{"compound": "m-Hf0.5Zr0.5O2 (001) slab in vacuum (P21/c, 6 cation layers)", "system": "Hf and Zr in alternate planes, 2×1 cell, bare, doped with 1 Y for Hf and 1 interstitial H per 53 Å² cell, dopants in the outermost cation layer at the face with the lower vacuum level before doping", "method": "LDA on r2SCAN+rVV10 geometries", "remark": "not checked against measurements", "solution energy for uptake of bixbyite Y2O3 and H2O and release of monoclinic HfO2 [eV per Y]": -1.958, "change in vacuum level difference upon doping (initially higher-E_vac face minus initially lower-E_vac face) [eV]": 0.76}
{"compound": "a free-standing (-111) film of 6 cation layers cut from monoclinic (P21/c) ZrO2", "system": "with 2 H2O taken up on each face, doped with 2 Y for Zr and 1 O vacancy per 44 Å² cell, dopants in the outermost cation layer", "method": "one-shot HSE06 on r2SCAN+rVV10 orbitals and geometries", "remark": "not checked against measurements", "dopant solution energy (bixbyite Y2O3 consumed, monoclinic ZrO2 formed) [eV per Y]": -0.171}